Compound & Symmetry & System & Method & one-dimensional root mean square displacement of aluminum atoms at 298 K (PBEsol) [angstrom] \\
\hline
SrCo2Al9 & P6/mmm & element: Al & PBEsol, harmonic & 0.085 \\